## GeSi₂ (010) [Imm2], film thickness: 11.8 Å, termination: H
HSE06@PBE results
calculated band-gap energy: 1.6 eV